Relaxed structures from a DFT study of Cl2 adsorbed on fluorinated rutile SnO2(110), with 4.7 terminal F and 4.7 bridging F per nm²

They can include metastable forms and reference structures, such as a clean host or a free molecule. Learned potentials proposed many of the starting structures, and made any amorphous part.

A slab (Cl2F24O84Sn48), relaxed in r2SCAN+rVV10 with the first 78 atoms held:
158
Lattice="11.7086 0 0 4.0184 10.9974 0 0 0 31" pbc="T T F"
F 2.622 1.834 5.001
F 5.241 3.667 5.001
F 7.865 5.499 5.001
F 10.487 7.33 5.001
F 13.108 9.16 5.001
F 4.019 10.996 5
F 7.162 0.92 5.77
F 9.783 2.751 5.77
F 12.404 4.586 5.769
F 3.317 6.419 5.77
F 5.939 8.251 5.77
F 8.559 10.085 5.769
Sn 11.705 0.003 6.897
Sn 2.618 1.837 6.897
Sn 5.239 3.67 6.898
Sn 7.86 5.502 6.898
Sn 10.481 7.336 6.897
Sn 13.102 9.168 6.897
O 9.626 0.186 7.003
O 4.697 1.655 7.011
O 12.247 2.019 7.004
O 7.318 3.487 7.01
O 3.159 3.853 7.006
O 9.939 5.321 7.011
O 5.781 5.686 7.006
O 12.559 7.154 7.012
O 8.402 7.519 7.005
O 3.473 8.987 7.01
O 11.023 9.352 7.005
O 6.094 10.82 7.011
Sn 5.851 0.004 7.1
Sn 8.472 1.837 7.101
Sn 11.093 3.67 7.098
Sn 13.714 5.503 7.1
Sn 4.627 7.336 7.1
Sn 7.248 9.169 7.099
O 7.161 0.921 8.353
O 9.782 2.755 8.352
O 12.402 4.587 8.352
O 3.316 6.42 8.352
O 5.937 8.254 8.352
O 8.558 10.087 8.352
O 11.704 0.006 8.982
O 2.617 1.838 8.983
O 5.239 3.671 8.984
O 7.86 5.503 8.984
O 10.481 7.336 8.983
O 13.102 9.17 8.983
Sn 1.308 0.92 10.277
Sn 3.929 2.753 10.277
Sn 6.55 4.586 10.278
Sn 9.171 6.419 10.278
Sn 11.792 8.252 10.277
Sn 14.413 10.085 10.277
O 9.217 0.771 10.363
Sn 7.162 0.921 10.416
O 5.106 1.071 10.364
O 11.839 2.604 10.364
Sn 9.783 2.753 10.415
O 7.727 2.903 10.363
O 2.751 4.437 10.364
Sn 12.404 4.586 10.414
O 10.348 4.736 10.364
O 5.373 6.27 10.362
Sn 3.317 6.42 10.415
O 12.969 6.569 10.362
O 7.994 8.103 10.363
Sn 5.938 8.252 10.415
O 3.882 8.402 10.363
O 10.614 9.936 10.362
Sn 8.559 10.085 10.415
O 6.503 10.235 10.362
O 11.706 0.004 11.594
O 2.618 1.837 11.595
O 5.239 3.671 11.595
O 7.86 5.504 11.595
O 10.482 7.336 11.595
O 13.102 9.169 11.594
O 7.162 0.921 12.454
O 9.783 2.754 12.454
O 12.403 4.587 12.453
O 3.317 6.421 12.454
O 5.938 8.253 12.454
O 8.559 10.085 12.454
Sn 11.705 0.004 13.63
Sn 2.619 1.839 13.634
Sn 5.238 3.67 13.634
Sn 7.861 5.504 13.63
Sn 10.482 7.336 13.632
Sn 13.102 9.169 13.632
O 9.649 0.154 13.683
O 4.675 1.687 13.68
O 12.271 1.986 13.687
O 7.294 3.522 13.687
O 3.183 3.821 13.681
O 9.916 5.354 13.684
O 5.804 5.652 13.687
O 12.537 7.187 13.685
O 8.426 7.486 13.684
O 3.45 9.019 13.683
O 11.047 9.319 13.685
O 6.071 10.853 13.687
Sn 5.851 0.005 13.772
Sn 8.472 1.838 13.772
Sn 11.094 3.671 13.771
Sn 13.714 5.503 13.771
Sn 4.627 7.336 13.772
Sn 7.248 9.17 13.771
O 7.161 0.922 15.066
O 9.783 2.755 15.065
O 12.405 4.587 15.066
O 3.316 6.419 15.066
O 5.938 8.253 15.065
O 8.559 10.087 15.066
O 11.701 0.002 15.691
O 2.624 1.842 15.696
O 5.232 3.666 15.696
O 7.864 5.506 15.692
O 10.481 7.336 15.695
O 13.103 9.17 15.695
Sn 1.305 0.92 16.934
Sn 6.552 4.589 16.935
Sn 9.172 6.421 16.95
Sn 11.792 8.253 16.946
Sn 14.412 10.085 16.949
O 9.24 0.738 17.043
O 11.86 2.574 17.039
Sn 3.928 2.754 16.97
O 7.705 2.935 17.041
O 10.325 4.77 17.044
O 5.394 6.24 17.039
O 12.946 6.602 17.041
O 8.017 8.071 17.043
O 3.858 8.436 17.044
O 10.637 9.904 17.039
O 6.481 10.267 17.041
O 5.082 1.104 17.051
O 2.774 4.405 17.051
Sn 7.162 0.922 17.153
Sn 9.783 2.754 17.151
Sn 12.404 4.587 17.153
Sn 3.317 6.42 17.153
Sn 5.938 8.253 17.151
Sn 8.558 10.086 17.153
F 11.705 0.007 18.272
F 2.595 1.825 18.267
F 5.259 3.688 18.267
F 7.859 5.504 18.272
F 10.483 7.339 18.278
F 13.1 9.168 18.278
F 9.783 2.753 19.048
F 5.939 8.253 19.049
F 7.166 0.902 19.053
F 12.397 4.601 19.052
F 3.305 6.43 19.052
F 8.576 10.076 19.053
Cl 4.511 1.917 20.729
Cl 3.371 3.558 20.764

A slab (Cl2F24O84Sn48), relaxed in r2SCAN+rVV10 with the first 78 atoms held:
158
Lattice="11.7086 0 0 4.0184 10.9974 0 0 0 31" pbc="T T F"
F 2.622 1.834 5.001
F 5.241 3.667 5.001
F 7.865 5.499 5.001
F 10.487 7.33 5.001
F 13.108 9.16 5.001
F 4.019 10.996 5
F 7.162 0.92 5.77
F 9.783 2.751 5.77
F 12.404 4.586 5.769
F 3.317 6.419 5.77
F 5.939 8.251 5.77
F 8.559 10.085 5.769
Sn 11.705 0.003 6.897
Sn 2.618 1.837 6.897
Sn 5.239 3.67 6.898
Sn 7.86 5.502 6.898
Sn 10.481 7.336 6.897
Sn 13.102 9.168 6.897
O 9.626 0.186 7.003
O 4.697 1.655 7.011
O 12.247 2.019 7.004
O 7.318 3.487 7.01
O 3.159 3.853 7.006
O 9.939 5.321 7.011
O 5.781 5.686 7.006
O 12.559 7.154 7.012
O 8.402 7.519 7.005
O 3.473 8.987 7.01
O 11.023 9.352 7.005
O 6.094 10.82 7.011
Sn 5.851 0.004 7.1
Sn 8.472 1.837 7.101
Sn 11.093 3.67 7.098
Sn 13.714 5.503 7.1
Sn 4.627 7.336 7.1
Sn 7.248 9.169 7.099
O 7.161 0.921 8.353
O 9.782 2.755 8.352
O 12.402 4.587 8.352
O 3.316 6.42 8.352
O 5.937 8.254 8.352
O 8.558 10.087 8.352
O 11.704 0.006 8.982
O 2.617 1.838 8.983
O 5.239 3.671 8.984
O 7.86 5.503 8.984
O 10.481 7.336 8.983
O 13.102 9.17 8.983
Sn 1.308 0.92 10.277
Sn 3.929 2.753 10.277
Sn 6.55 4.586 10.278
Sn 9.171 6.419 10.278
Sn 11.792 8.252 10.277
Sn 14.413 10.085 10.277
O 9.217 0.771 10.363
Sn 7.162 0.921 10.416
O 5.106 1.071 10.364
O 11.839 2.604 10.364
Sn 9.783 2.753 10.415
O 7.727 2.903 10.363
O 2.751 4.437 10.364
Sn 12.404 4.586 10.414
O 10.348 4.736 10.364
O 5.373 6.27 10.362
Sn 3.317 6.42 10.415
O 12.969 6.569 10.362
O 7.994 8.103 10.363
Sn 5.938 8.252 10.415
O 3.882 8.402 10.363
O 10.614 9.936 10.362
Sn 8.559 10.085 10.415
O 6.503 10.235 10.362
O 11.706 0.004 11.594
O 2.618 1.837 11.595
O 5.239 3.671 11.595
O 7.86 5.504 11.595
O 10.482 7.336 11.595
O 13.102 9.169 11.594
O 7.161 0.921 12.454
O 9.782 2.754 12.454
O 12.404 4.587 12.453
O 3.317 6.419 12.454
O 5.938 8.252 12.454
O 8.559 10.086 12.454
Sn 11.704 0.004 13.634
Sn 2.618 1.838 13.63
Sn 5.239 3.671 13.632
Sn 7.86 5.503 13.633
Sn 10.481 7.336 13.63
Sn 13.104 9.17 13.634
O 9.649 0.155 13.68
O 4.674 1.688 13.684
O 12.271 1.986 13.687
O 7.295 3.521 13.685
O 3.183 3.82 13.684
O 9.916 5.353 13.684
O 5.804 5.653 13.686
O 12.537 7.188 13.687
O 8.425 7.486 13.684
O 3.45 9.019 13.68
O 11.047 9.318 13.687
O 6.07 10.853 13.687
Sn 5.851 0.005 13.772
Sn 8.472 1.838 13.772
Sn 11.093 3.67 13.771
Sn 13.714 5.504 13.771
Sn 4.627 7.336 13.771
Sn 7.248 9.169 13.772
O 7.162 0.921 15.067
O 9.783 2.753 15.066
O 12.404 4.587 15.065
O 3.316 6.421 15.066
O 5.936 8.253 15.066
O 8.559 10.086 15.065
O 11.698 0 15.696
O 2.622 1.84 15.692
O 5.238 3.67 15.695
O 7.86 5.504 15.695
O 10.477 7.333 15.692
O 13.109 9.174 15.696
Sn 1.309 0.923 16.934
Sn 3.929 2.755 16.95
Sn 6.549 4.587 16.946
Sn 9.169 6.419 16.95
Sn 11.789 8.251 16.934
O 5.082 1.104 17.044
O 11.86 2.574 17.04
O 7.704 2.936 17.04
O 2.775 4.404 17.044
O 10.324 4.769 17.044
O 5.395 6.238 17.04
O 12.947 6.6 17.04
O 8.016 8.07 17.044
O 10.636 9.905 17.04
Sn 14.413 10.086 16.97
O 6.481 10.266 17.04
O 9.24 0.739 17.051
O 3.858 8.435 17.051
Sn 7.161 0.921 17.153
Sn 9.783 2.754 17.153
Sn 12.404 4.587 17.151
Sn 3.316 6.42 17.153
Sn 5.937 8.253 17.153
Sn 8.558 10.086 17.151
F 0.017 0.02 18.267
F 2.616 1.837 18.272
F 5.241 3.672 18.278
F 7.858 5.502 18.279
F 10.482 7.337 18.272
F 13.08 9.154 18.267
F 12.404 4.587 19.048
F 8.559 10.085 19.049
F 7.157 0.937 19.053
F 9.769 2.763 19.053
F 3.33 6.408 19.053
F 5.942 8.236 19.053
Cl 14.981 9.262 20.747
Cl 13.834 10.899 20.747
